Computed values

With r2SCAN, we obtain for Ag on Cd's site next to P on Te's site in zinc-blende CdTe (space group F-43m) (charge +2, atom: P with 1 Ag at 2.33 Å and 2 Te at 2.58 Å, part of the defect) a net Bader charge on P in the ground state of -0.19 e.